DFT results

## CdMg2O4Zn in #156, (0001) biaxial strain, ε = +2.4%
PET-MAD-S 1.6 (machine-learned potential) results
elastic strain energy: 6.681 meV/atom
half-trace of the in-plane stress tensor (compression negative): 3.157 GPa

## In2SSn in #122, (001) biaxial strain, ε = +4.5%
WC results
elastic strain energy: 16.18 meV/atom
half-trace of the in-plane stress tensor (compression negative): 1.746 GPa

## AlCoLiNb in #216, uniaxial strain ε = -2.4% along [110]
LDA results
elastic strain energy: 6.296 meV/atom
axial stress under uniaxial loading (tensile positive): -6.667 GPa

## AsB3InP3 in #8, (001) biaxial strain, ε = +1%
PET-OMat-S (machine-learned potential) results
elastic strain energy: 1.812 meV/atom
half-trace of the in-plane stress tensor (compression negative): 1.838 GPa

## AgNbO4Zn in #82, +1.5% (001) biaxial strain, out-of-plane dimension fixed
PET-OMat-S+D3(BJ) (machine-learned potential) results
elastic strain energy: 2.252 meV/atom
half-trace of the in-plane stress tensor (compression negative): 1.405 GPa

## O8Pd4Sr in #166, (0001) biaxial strain, ε = +3%
BEEF-vdW results
elastic strain energy: 15.90 meV/atom
half-trace of the in-plane stress tensor (compression negative): 5.317 GPa

## In5P3Sb2 in #44, +4.5% (001) biaxial strain, out-of-plane dimension fixed
PBEsol results
elastic strain energy: 39.29 meV/atom
half-trace of the in-plane stress tensor (compression negative): 4.408 GPa

## Ba3Pd4SrTe4 in #5, (010) biaxial strain, ε = +1.5%
r2SCAN results
elastic strain energy: 3.357 meV/atom
half-trace of the in-plane stress tensor (compression negative): 1.272 GPa

## Ag5LaSe4 in #12, (100) biaxial strain, ε = +1.6%
SG4 results
elastic strain energy: 1.826 meV/atom
half-trace of the in-plane stress tensor (compression negative): 0.778 GPa

## Hg3S5Se3Zn5 in #156, (0001) biaxial strain, ε = +1%
PBEsol results
elastic strain energy: 1.304 meV/atom
half-trace of the in-plane stress tensor (compression negative): 1.033 GPa

## beta-molybdenum monoboride, uniaxial strain ε = +0.8% along [010]
PBEsol results
elastic strain energy: 0.799 meV/atom
axial stress under uniaxial loading (tensile positive): 3.260 GPa

## alpha-Bi2O5Se, (010) biaxial strain, ε = +3%
PET-OMat-S+D3(BJ) (machine-learned potential) results
elastic strain energy: 8.118 meV/atom
half-trace of the in-plane stress tensor (compression negative): 2.553 GPa